crystal  space group  case  theory  remark  result
orthorhombic Ca5Al2P6  #55  point defect C_P, 4g site at (0.16, 0.81, 0), under growth conditions most favorable to the defect  r2SCAN with HSE06 band edges  further charges may be stable  formation energy with Fermi level at valence band top (charge -1) 3.46 eV
cubic CsK2Sb  -  point defect Fe_K  r2SCAN+rVV10 with HSE06 band edges  -  transition level above valence band (+1/-1) 0.95 eV; transition level below conduction band (+1/-1) 0.82 eV